Computed values

C$_4$H$_6$AuF$_6$N$_2$P [Pa$\bar{3}$, no. 205], +2% strain along [110], no Poisson relaxation by PBEsol+D3(BJ) (remark: doubtful: the cells may differ in a second way, such as a distortion that only some of them made, so their differences needn't come from the stated change) => calculated band gap 4.59 eV